B3 AlP, Er_Al
functional: r²SCAN
Q_Bader(Er), q = 0: 1.73 e